r2SCAN+rVV10 gives the ligand transfer F* + TiBr4 → Br* + TiFBr3, which hands Br to a top Li atom (originally bonded to 5 F) on LiF(100) (surface unit cell of 1.18 nm²) (remark: the saddle covers only part of the step) an interatomic Br-Li distance in the activated complex (bond made by the reaction) of 2.81 Å, an interatomic Ti-F distance in the activated complex (bond made by the reaction) of 2.76 Å, a titanium-bromine distance in the transition-state geometry, for the bond that breaks of 2.34 Å, a fluorine-lithium distance in the transition-state geometry, for the bond that breaks of 2.04 Å and a lower bound on ν‡, the imaginary frequency at the saddle point of 95 cm^-1.